First-principles data

At the r2SCAN level, MgAl2ZrO6 in P-3m1 shows a unit-cell parameter a of 3.286 Å, a cell parameter along the c axis of 11.29 Å, a crystallographic density D_x of 4.177 g/cc and an avg. NN distance r_NN of 1.896 Å.